First-principles data

According to Boltzmann equation in the hybrid HSE06, tetragonal BeZnSi$_2$As$_4$ (I$\bar{4}$2m) has an off-diagonal share of the lattice thermal conductivity at 300 K in an HSE06 BTE calculation of 0.00 %, a max-to-min anisotropy ratio of the phonon thermal conductivity at 300 K from HSE06 BTE calculations of 1.25, a lattice thermal conductivity along the least conductive direction at 300 K (BTE, HSE06) of 36.56 W/m-K, an average phonon linewidth-to-frequency ratio at 300 K from the Boltzmann transport equation with HSE06 of 0.30 % and a κ$_l$,avg (HSE06, T = 300 K) of 42.55 W/m-K.